According to transition-state theory on optB88-vdW//r²SCAN+rVV10, the reaction O-[C3H9Si]* + Ru(acac)3 → O-Ru(acac)2* + [C3H9Si]acac (Ru(acac)3 = tris(acetylacetonato)ruthenium) at a full inhibitor layer of (dimethylamino)trimethylsilane (bound by SiMe3(NMe2) + H* → SiC3H9* + C2H7N; 0.7 per nm²) on methylated a-SiO2 (SiOCH model) with 2.8 Si-CH3 and 1.4 OH per nm² (supercell area 1.45 nm², p_gas = 10 Pa) (remark: not checked against measurements; a higher saddle may lie on the way; crowded by its periodic images; from a constrained structure, not a true saddle; one patch of a glass that a learned potential made; the slab may have a lower form; with estimated vibrations) has a log10 of the rate constant of the reaction from the adsorbed state in s⁻¹ (250 °C) of -17.1.